Task: estimate the r2SCAN + a Boltzmann size-effect model result for AlB2-type vanadium diboride [P6/mmm, #191] ((0001) surface orientation, in-plane transport direction orthogonal to [11-20], no grain boundaries, purely diffuse surface scattering) (remark: not checked against measurements; its bulk resistivity comes from a calculation that missed its lab check).
Answer: thin-film resistivity at 295 K and 5 nm thickness 19.1 μΩ·cm, thin-film resistivity at 295 K and 10 nm thickness 14.0 μΩ·cm and thin-film resistivity at 295 K and 20 nm thickness 11.3 μΩ·cm

Task: estimate the RPBE + a Boltzmann size-effect model result for B2 PdIn (Fuchs–Sondheimer p = 0, no grain-boundary scattering, averaged over orientations) (remark: not checked against measurements; its bulk resistivity comes from a calculation that missed its lab check).
Answer: thin-film resistivity at 295 K and 5 nm thickness 27.9 μΩ·cm, thin-film resistivity at 295 K and 10 nm thickness 23.3 μΩ·cm, thin-film resistivity at 295 K and 20 nm thickness 21.0 μΩ·cm and thin-film resistivity at 295 K and 50 nm thickness 19.7 μΩ·cm

Q: What does r2SCAN + a Boltzmann size-effect model give for D022 Al3Ti [I4/mmm] ((111) top surface, current along [1-10], single crystal with fully diffuse surfaces, D022 structure) (remark: not checked against measurements; its bulk resistivity comes from a calculation that missed its lab check)?
A: The thin-film resistivity at 295 K and 5 nm thickness is 15.6 μΩ·cm, the thin-film resistivity at 295 K and 10 nm thickness is 12.5 μΩ·cm and the thin-film resistivity at 295 K and 20 nm thickness is 10.8 μΩ·cm.

Q: What does r2SCAN + a Boltzmann size-effect model give for Ru2Al3 [I4/mmm] ((100) top surface, current along [010], single crystal with fully diffuse surfaces) (remark: not checked against measurements; its bulk resistivity comes from a calculation that missed its lab check)?
A: The thin-film resistivity at 295 K and 5 nm thickness is 15.1 μΩ·cm, the thin-film resistivity at 295 K and 10 nm thickness is 11.0 μΩ·cm and the thin-film resistivity at 295 K and 20 nm thickness is 8.71 μΩ·cm.